[r2SCAN + T-matrix and Boltzmann transport] monoclinic hafnium oxide (No. 14), W at the Hf position (W_Hf), charge +2, no free-carrier scattering, 1e20 defects/cm³, averaged over directions (remark: this method missed its lab check on dopants that give free carriers; the defect's scattering is probably a little low; the change in the bonds probably reaches beyond the atoms calculated; the host's anharmonic force constants fit less well than usual): lattice thermal conductivity κL at room temperature including only the force-constant perturbation of the defect = 12.0 W m⁻¹ K⁻¹
[PBEsol (partly with r2SCAN force constants) + T-matrix and Boltzmann transport] zinc-blende GaP (F-43m), O on P's site, charge +1, no free-carrier scattering, 1e20 defects/cm³ (remark: the same calculation in r2SCAN missed its lab check on dopants that give free carriers; the defect's scattering is probably a little low; rough, as an atom is too loosely held to be harmonic): lattice thermal conductivity κL at room temperature including only the force-constant perturbation of the defect = 29.9 W m⁻¹ K⁻¹
[HSE06 (partly with r2SCAN force constants) + T-matrix and Boltzmann transport] cubic boron arsenide (No. 216), Fe at an interstitial site (Feᵢ), neutral, 2 unpaired electrons, 1e20 defects/cm³ (remark: the same calculation in r2SCAN missed its lab check; leaves out scattering by the defect's spin or reorientation; from a small supercell, whose images affect the defect strongly): κL (300 K, boundary MFP 20 nm) = 17.1 W m⁻¹ K⁻¹, κL (300 K, boundary MFP 100 nm) = 41.2 W m⁻¹ K⁻¹, κL (300 K, boundary MFP 1000 nm) = 81.1 W m⁻¹ K⁻¹
[PBEsol (partly with r2SCAN force constants) + T-matrix and Boltzmann transport] hexagonal gallium nitride, Mn at the Ga position (Mn_Ga), charge -1, 5 unpaired electrons, no free-carrier scattering, 1e20 defects/cm³, averaged over directions (remark: the same calculation in r2SCAN missed its lab check on dopants that give free carriers; the defect's scattering is probably a little low; leaves out scattering by the defect's spin or reorientation): κL (300 K, boundary MFP 20 nm) = 17.7 W m⁻¹ K⁻¹, κL (300 K, boundary MFP 100 nm) = 43.3 W m⁻¹ K⁻¹, κL (300 K, boundary MFP 1000 nm) = 91.5 W m⁻¹ K⁻¹
[PBEsol (partly with r2SCAN force constants) + T-matrix and Boltzmann transport] zinc-blende gallium arsenide, C at the Ga position (C_Ga), charge -1, no free-carrier scattering, 1e20 defects/cm³ (remark: the same calculation in r2SCAN missed its lab check on dopants that give free carriers; from a small supercell, whose images affect the defect strongly; the force constants are rough): κ_lat at room temperature with the defects modeled as pure mass disorder = 31.0 W m⁻¹ K⁻¹
[r2SCAN + T-matrix and Boltzmann transport] alpha-Al2O3 (R-3c), Br on O's site, charge +1, no free-carrier scattering, 1e20 defects/cm³, averaged over directions (remark: this method missed its lab check on dopants that give free carriers): κ_lat at room temperature with the defects modeled as pure mass disorder = 32.4 W m⁻¹ K⁻¹
[PBEsol (partly with r2SCAN force constants) + T-matrix and Boltzmann transport] rutile tin dioxide, Ge at the Sn position (Ge_Sn), neutral, 1e20 defects/cm³ (remark: the same calculation in r2SCAN missed its lab check): phonon thermal conductivity normal to the c-axis at room temperature = 30.3 W m⁻¹ K⁻¹, κph(300 K) along c = 44.0 W m⁻¹ K⁻¹
[r2SCAN + T-matrix and Boltzmann transport] wurtzite ZnO (P63mc), Cd on Zn's site, neutral, 1e20 defects/cm³ (remark: this method missed its lab check): phonon thermal conductivity normal to the c-axis at room temperature = 32.4 W m⁻¹ K⁻¹, κph(300 K) along c = 36.5 W m⁻¹ K⁻¹
[r2SCAN + T-matrix and Boltzmann transport] indium gallium zinc oxide (No. 160), Al at the Ga position (Al_Ga), ordered model, neutral, averaged over directions (remark: this method missed its lab check; the real, disordered material conducts heat much less well): κL at room temperature with 1 × 10¹⁷ defects/cm³ = 24.8 W m⁻¹ K⁻¹, κph (T = 300 K, n_def = 1 × 10¹⁸ cm⁻³) = 24.8 W m⁻¹ K⁻¹, κL at room temperature with 1 × 10¹⁹ defects/cm³ = 24.7 W m⁻¹ K⁻¹, lattice heat conductivity for 1 × 10²⁰ defects per cubic centimetre at room temperature = 24.0 W m⁻¹ K⁻¹, phononic thermal conductivity at room temperature with 1 × 10²¹ defects per cubic centimetre = 20.4 W m⁻¹ K⁻¹
[PBEsol (partly with r2SCAN force constants) + T-matrix and Boltzmann transport] rutile germanium dioxide (No. 136), Sb at the Ge position (Sb_Ge), charge +1, no free-carrier scattering, averaged over directions (remark: the same calculation in r2SCAN missed its lab check on dopants that give free carriers; the defect's scattering is probably a little low): κL at room temperature with 1 × 10¹⁷ defects/cm³ = 44.9 W m⁻¹ K⁻¹, κph (T = 300 K, n_def = 1 × 10¹⁸ cm⁻³) = 44.9 W m⁻¹ K⁻¹, κL at room temperature with 1 × 10¹⁹ defects/cm³ = 44.4 W m⁻¹ K⁻¹, lattice heat conductivity for 1 × 10²⁰ defects per cubic centimetre at room temperature = 40.8 W m⁻¹ K⁻¹, phononic thermal conductivity at room temperature with 1 × 10²¹ defects per cubic centimetre = 27.4 W m⁻¹ K⁻¹
[PBEsol (partly with r2SCAN force constants) + T-matrix and Boltzmann transport] cubic diamond (carbon), substitutional Pt atom (Pt_C), charge +2, no free-carrier scattering (remark: the same calculation in r2SCAN missed its lab check on dopants that give free carriers; from a small supercell, whose images affect the defect strongly): κL at room temperature with 1 × 10¹⁷ defects/cm³ = 2280 W m⁻¹ K⁻¹, κph (T = 300 K, n_def = 1 × 10¹⁸ cm⁻³) = 2130 W m⁻¹ K⁻¹, κL at room temperature with 1 × 10¹⁹ defects/cm³ = 1480 W m⁻¹ K⁻¹, lattice heat conductivity for 1 × 10²⁰ defects per cubic centimetre at room temperature = 480 W m⁻¹ K⁻¹, phononic thermal conductivity at room temperature with 1 × 10²¹ defects per cubic centimetre = 91.2 W m⁻¹ K⁻¹
[PBEsol (partly with r2SCAN force constants) + T-matrix and Boltzmann transport] beta-gallium oxide (No. 12), Sb at the Ga position (Sb_Ga), octahedral Ga site, charge +2, no free-carrier scattering, 1e20 defects/cm³, axes b < c < a (remark: the same calculation in r2SCAN missed its lab check on dopants that give free carriers; the defect's scattering is probably a little low): a-axis phonon thermal conductivity at room temperature = 11.8 W m⁻¹ K⁻¹, κph (∥ b, T = 300 K) = 19.3 W m⁻¹ K⁻¹, κph (⊥ ab, T = 300 K) = 15.5 W m⁻¹ K⁻¹
[HSE06 (partly with r2SCAN force constants) + T-matrix and Boltzmann transport] zinc-blende indium arsenide (No. 216), P at the As position (P_As), neutral, 1e20 defects/cm³ (remark: the same calculation in r2SCAN missed its lab check): κL (300 K, boundary MFP 20 nm) = 3.34 W m⁻¹ K⁻¹, κL (300 K, boundary MFP 100 nm) = 7.63 W m⁻¹ K⁻¹, κL (300 K, boundary MFP 1000 nm) = 16.3 W m⁻¹ K⁻¹
[HSE06 (partly with r2SCAN force constants) + T-matrix and Boltzmann transport] 4H-SiC (P63mc), Ir on Si's site, 4H polytype, hexagonal (h) Si site, charge +1, no free-carrier scattering, 1e20 defects/cm³, averaged over directions (remark: the same calculation in r2SCAN missed its lab check on dopants that give free carriers; the defect's scattering is probably a little low; from a small supercell, whose images affect the defect strongly): κL (300 K, boundary MFP 20 nm) = 26.4 W m⁻¹ K⁻¹, κL (300 K, boundary MFP 100 nm) = 57.2 W m⁻¹ K⁻¹, κL (300 K, boundary MFP 1000 nm) = 89.1 W m⁻¹ K⁻¹
[r2SCAN + T-matrix and Boltzmann transport] β-Si3N4 (P63/m), C on N's site, 2c (on the threefold axis) N site, neutral, 1 unpaired electron, 1e20 defects/cm³ (remark: this method missed its lab check; leaves out scattering by the defect's spin or reorientation; this method makes the pure crystal's conductivity far too high): phonon thermal conductivity normal to the c-axis at room temperature = 127 W m⁻¹ K⁻¹, κph(300 K) along c = 286 W m⁻¹ K⁻¹
[r2SCAN + T-matrix and Boltzmann transport] cubic gallium antimonide, Ge at the Ga position (Ge_Ga), charge +1, no free-carrier scattering, 1e20 defects/cm³ (remark: this method missed its lab check on dopants that give free carriers; the change in the bonds probably reaches beyond the atoms calculated): κ_lat at room temperature with the defects modeled as pure mass disorder = 36.2 W m⁻¹ K⁻¹